Calculated properties

crystal & method & remark & atomic adsorption energy with respect to the isolated atom (negative means binding) [eV] \\
\hline
isolated N adatom on Cu(100) & PBEsol & not checked against measurements & -5.257 \\
Mo self-adatom on Mo(110) with 25 at.% Pd in the outermost layer & RPBE & the same calculation in r2SCAN+rVV10 missed its lab check on metal adatoms; the added element's arrangement is assumed & -4.658 \\